Calculated properties

Within PBEsol, Al5Pd2Ba(010) in Immm (18.3 Å thick) is found to have an E_vac − E_F of 3.6 eV.

Within PBEsol, CsHO in Cmc21 is found to have a shear modulus (VRH average) of 11.50 GPa, a polycrystalline Young's modulus (Hill) of 29.73 GPa, a ν_H of 0.293, a polycrystalline P-wave velocity of 2.878 km/s, a transverse wave speed c_T in a polycrystalline solid of 1.557 km/s and a Debye temperature from elastic constants of 199.3 K.

Within AM05, NbVO4(001) in C2/m (18.7 Å thick) (remark: doubtful: it includes the strain energy of another functional's geometry) is found to have a surface energy σ of 0.8 J/m2.

CuAgO2(010) in P21/c (8.2 Å thick) was studied in r2SCAN+D4+SOC, where its E_vac − E_F equals 5.8 eV.

ZnPt2Ca in C2/m was studied in PBEsol (remark: doubtful: it relaxed to a cell whose proportions differ from the given one's by over 8%), where its density of states within about 0.4 eV of the Fermi energy equals 0.369 states/eV per atom.

Within r2SCAN+D3(BJ), a free-standing 2D crystal of SnSSe in C2/m (1-layer-thick film) is found to have a CBM depth below vacuum of 5.3 eV.

Within HSE06, S substituting for Se in Zn2OSe in I-42d (1 in 8) (remark: doubtful: it includes the strain energy of another functional's geometry) is found to have an energy of substitution of -0.2 eV.

Within r2SCAN, Zn2Ni3Zr(10-10) in P-3m1 (7.2 Å thick) is found to have a density of states within about 0.2 eV of the Fermi energy of 0.564 states/eV per atom.

A neutral vacant O site (VO) (3-fold site) in Al3PO7 in R3m (vs. pure elements, 33 atoms/cell) was studied in rSCAN (remark: doubtful: it includes the strain energy of another functional's geometry), where its ΔE_f equals 7.6 eV.

Within r2SCAN, a neutral vacant Mg site (VMg) (next to 12 Mg) in SnGaMg14 in P-6m2 (vs. pure elements, 32 atoms/cell) is found to have a ΔE_f of 1.0 eV.

CaRb2Br4(110) in C2/m (8.2 Å thick) was studied in PBEsol, where its CBM depth below vacuum equals 2.1 eV.

Within PBEsol, Ir2InYO7 in Imma is found to have a polycrystalline P-wave velocity of 6.072 km/s, a transverse wave speed c_T in a polycrystalline solid of 3.214 km/s and a Debye temperature from elastic constants of 473.3 K.

SnPb4Se2Te3(010) in C2/m (6.7 Å thick) was studied in PBEsol, where its surface energy σ equals 0.5 J/m2.

Within HSEsol, a neutral O vacancy in ScOF in Fddd (48-atom cell) is found to have a calculated largest energy gap near the Fermi level of 4.221 eV and a calculated energy gap between occupied and unoccupied states of 2.315 eV.

Sb3Se2 in R-3m was studied in v2-sregTM, where its density of states within about 0.4 eV of the Fermi energy equals 0.485 states/eV per atom.

Within PBEsol, a Pb-for-Al substitution (PbAl) in LuAlO3 (LuAP) in Imma (1 of 8 replaced) is found to have an energy of substitution of 9.3 eV.

Nb2PdSe2S4 in C2/m was studied in HSE06+D3(BJ), where its density of states within about 0.4 eV of the Fermi energy equals 0.122 states/eV per atom.

A Ca-for-Ba substitution (CaBa) in Ba2Se3 in Cmc21 (1 of 12 replaced) was studied in HSE06, where its energy of substitution equals 0.6 eV.

Cu6Zn in R-3 was studied in vdW-DF3-opt2, where its density of states within about 0.2 eV of the Fermi energy equals 0.275 states/eV per atom.

Within r2SCAN+D3(BJ), an Al-for-Ga substitution (AlGa) in Ga2Ag2Mg2Ba in R-3m (1 of 8 replaced) is found to have a density of states within about 0.4 eV of the Fermi energy of 0.506 states/eV per atom.

A neutral vacant Hf site (VHf) in TaZrHfSi6 in P2 (vs. pure elements, 36 atoms/cell) was studied in r2SCAN+SOC (remark: doubtful: it includes the strain energy of another functional's geometry), where its ΔE_f equals 4.5 eV.

Neutral interstitial Co (Co_i) in Au2Co3Ta2 in R-3m (28 atoms per supercell) was studied in r2SCAN, where its electron spin polarization in an energy window around E_F equals -14.56 %, its net spin magnetic moment per cell equals 9.808 μB and its maximum local spin moment equals 1.615 μB.

Within PBEsol, Sr2CN2F2 in P-3m1 is found to have a K_0 of 67 GPa.

Within BLYP, Fr4OCl2(100) in I4/mmm (14.5 Å thick) (remark: doubtful: it includes the strain energy of another functional's geometry) is found to have a surface energy σ of 0.0 J/m2.

Within HSE06, Al2Ge2O7 in C2/c is found to have a calculated energy band gap of 5.6 eV.

A neutral vacant Np site (VNp) in NpH3 (neptunium trihydride) in P-3m1 (hydrogen-rich, 48 atoms/cell) was studied in PBEsol+D3(BJ)-ATM (remark: doubtful: it includes the strain energy of another functional's geometry), where its ΔE_f equals 1.3 eV.

Within LDA, GaZnAg2Sc4(11-20) in R-3m (4.7 Å thick) is found to have a calculated energy band gap of 0.0 eV.

A sheet of SnBiSbTe4 in P2/m (1 layer) was studied in LAK (remark: doubtful: it includes the strain energy of another functional's geometry), where its enthalpy of formation equals -0.1 eV/atom.

Hf substituting for Zr in ZrNiGe2 in P4/nmm (1 in 8) was studied in r2SCAN, where its a equals 3.801 Å, its unit-cell edge length c equals 8.920 Å, its mean dopant–neighbour distance over the 12 closest atoms equals 2.885 Å and its ΔV_atom/V_atom equals -0.298 %.

Within PBEsol, CrW5(110) in C2/m (8.9 Å thick) is found to have an E_vac − E_F of 4.1 eV.

Within PBEsol, a neutral Ni antisite on the vanadium site (Ni_V) in Ni3VZr2 in R-3m (24 atoms per supercell) is found to have a density of states within about 0.4 eV of the Fermi energy of 1.147 states/eV per atom.

ZnPt6La2(0001) in P-3m1 (18.2 Å thick) was studied in PBEsol, where its surface energy σ equals 1.0 J/m2.